DFT results

* Tb3GaO6 in Cmc21: r2SCAN formation energy -3.46 eV/atom
* Sc2TiPd9 in P4/mmm: r2SCAN formation energy -0.81 eV/atom